{"formula": "PtPd2Ag3", "sg": "P-3m1", "case": "point defect Ag_Pt⁰, 36-atom simulation cell, with respect to the elemental phases", "xc": "WC", "remark": "doubtful: it includes the strain energy of another functional's geometry", "defect formation energy [eV]": -0.29}
{"formula": "Hf2PdNi3Al2", "sg": "P3m1", "case": "point defect Pd_i⁰, 32-atom simulation cell, with respect to the elemental phases", "xc": "r²SCAN+rVV10", "defect formation energy [eV]": 0.22}
{"formula": "Mg2Y2Cu(010) surface", "sg": "Ibam", "case": "13.5 Å thin film", "xc": "DFT (r2SCAN)", "work function [eV]": 2.91}
{"formula": "SrMgGe(001) surface", "sg": "Pnma", "case": "4.2 Å thin film", "xc": "HISS", "calculated band gap [eV]": 0.66}
{"formula": "ZnIn6P5As2", "sg": "C2", "case": "close pair", "xc": "DFT-LDA", "calculated gap between filled and empty levels [eV]": 0.000}
{"formula": "Fe16Al11ZnGe4", "sg": "I4mm", "xc": "DFT (r2SCAN)", "lattice constant a [Å]": 5.685, "lattice constant c [Å]": 23.38}
{"formula": "HfMoSi4", "sg": "P4/mmm", "case": "point defect V_Si⁰ (9-fold site), supercell of 24 atoms", "xc": "DFT-LDA", "density of states within about 0.4 eV of the Fermi level [states/eV per atom]": 0.402}
{"formula": "BaCoTaO5(110) surface", "sg": "C2/c", "case": "10.6 Å thin film", "xc": "vdW-DF-C09", "electron affinity [eV]": 3.79}
{"formula": "CoPtNi5(11-20) surface", "sg": "R3m", "case": "5.1 Å thin film", "xc": "DFT (PBEsol)", "net moment [μB/atom]": 0.80}
{"formula": "TaPt", "sg": "P4/nmm", "case": "point defect Ni_Pt, 1 in every 16 substituted", "xc": "r²SCAN+rVV10", "substitution energy [eV]": 0.93}
{"formula": "ScBiRu2O6", "sg": "R3", "case": "point defect V_O⁰ (3-fold site), supercell of 30 atoms", "xc": "DFT (r2SCAN)", "mean outward shift of the defect site's first shell of neighbours [Å]": -0.268, "largest shift of a host atom [Å]": 1.159}
{"formula": "Ca2Ti2SnO8", "sg": "C2/m", "xc": "rigid-ion Morse (force field)", "volume [Å³/atom]": 13.1}
{"formula": "NaCr3O8", "sg": "C2/m", "case": "P substituting for O (site 3 of 3), 1 in 24", "xc": "mTASK", "calculated widest gap near the Fermi level [eV]": 1.068, "calculated gap between filled and empty levels [eV]": 1.068}
{"formula": "La4Si2Sb", "sg": "I-42d", "case": "point defect Bi_Si, 1 in every 8 substituted", "xc": "mBEEF", "density of states within about 0.4 eV of the Fermi level [states/eV per atom]": 0.753}
{"formula": "Y2MnPt3Si4", "sg": "P-4m2", "case": "point defect Si_Pt⁰ (4-fold site), supercell of 30 atoms", "xc": "DFT (PBEsol)", "density of states within about 0.4 eV of the Fermi level [states/eV per atom]": 0.509, "spin polarisation near the Fermi level [%]": -18.07, "net spin moment of the cell [μB]": 7.204, "largest spin moment on one atom [μB]": 2.557}
{"formula": "Co4Pd(11-20) surface", "sg": "R-3m", "case": "5.1 Å thin film", "xc": "DFT (PBEsol)", "work function [eV]": 4.51}